Simulation summary

DFT-r2SCAN predicts that dinickel boride (Fm-3m) has a shear modulus G of 83 GPa and an elastic modulus of 224 GPa. DFT-r2SCAN gives L10 PtHg a shear modulus G of 36 GPa and an elastic modulus of 102 GPa. r²SCAN+U+rVV10 gives MnF6 (P-1) a shear modulus G of 9 GPa and an elastic modulus of 24 GPa. r²SCAN+rVV10 gives HgMn3Te4 (P-4m2) a shear modulus G of 12 GPa and an elastic modulus of 33 GPa. r²SCAN+U gives CaZn3Fe8O16 (I-42d) a shear modulus G of 62 GPa and an elastic modulus of 167 GPa. DFT-r2SCAN gives Ti15FeC16 (Im-3m) a shear modulus G of 191 GPa and an elastic modulus of 460 GPa. DFT-PBEsol gives TiPd2Zn (Fm-3m) a shear modulus G of 33 GPa and an elastic modulus of 93 GPa. DFT-r2SCAN gives RuIr2O6 (P42/mnm) a shear modulus G of 109 GPa and an elastic modulus of 290 GPa. DFT-r2SCAN predicts that NiPt5In2 (I4/mmm) has a shear modulus G of 76 GPa and an elastic modulus of 205 GPa. DFT-r2SCAN predicts that α-sodium cobalt oxide has a shear modulus G of 105 GPa and an elastic modulus of 258 GPa. DFT-r2SCAN predicts that MgThN2 (P3m1) has a shear modulus G of 54 GPa and an elastic modulus of 143 GPa. DFT-r2SCAN predicts that Th2ScCPO2 (R3m) has a shear modulus G of 67 GPa and an elastic modulus of 172 GPa.